Calculated properties

Si₂C (I4̄m2) was studied in GGA-PBEsol, where its density of states within about 0.4 eV of the Fermi energy equals 0.197 states/eV per atom.
A Ru substitutional on Co (12-fold site) in Co₂Al₅ (P6₃/mmc) (1 in every 8 substituted) was studied in TASK, where its density of states within about 0.4 eV of the Fermi energy equals 0.311 states/eV per atom.
Within SG4, CoPTe (Pmn2₁) is found to have a density of states within about 0.4 eV of the Fermi energy of 0.295 states/eV per atom.
A neutral Ir-on-Cu antisite in Ti2MnIr2CuGa2 (P-4m2) (32-atom cell) was studied in HSEsol, where its density of states within about 0.4 eV of the Fermi energy equals 0.233 states/eV per atom.